Simulation summary

compound  space group  functional  R at λ = 450 nm [%]  R at λ = 550 nm [%]  R at λ = 633 nm [%]  R at λ = 650 nm [%]
LaZn₂Ga₂  I4/mmm  DFT-r2SCAN  57  57  60  60
Mg₅In₂Si₂  Cmce  DFT-r2SCAN  68  62  66  68
ZrTe₂ (zirconium ditelluride)  C2/m  r2SCAN+rVV10  35  45  50  50
Ba₂Zn₄SnGe₃  P-4m2  DFT-r2SCAN  56  51  48  48